DFT results

crystal, case, theory, remark, result
N vacancy with added F near the interface of h-BN on monolayer WSe2, 1.9 Å into the h-BN from interface 1, TASK, one site in one model; one charge is only metastable; includes a wider rearrangement of the stack; its depth differs with its charge; the same calculation in HSE06 missed its lab check, defect level (+2/0) above the valence band edge of monolayer WSe2 -0.09 eV; defect level (+1/0) above the valence band edge of monolayer WSe2 -0.59 eV
W_Hf near the a-HfO2/monolayer WSe2 interface, "z = 3.4 Å into a-HfO2 (z = 0 at interface 1), bonding neighbors: 6 O", TASK, one site in one model; one charge is only metastable; the glass itself may hold the carrier; the same calculation in HSE06 missed its lab check, defect level (-1/-2) above the valence band edge of monolayer WSe2 2.34 eV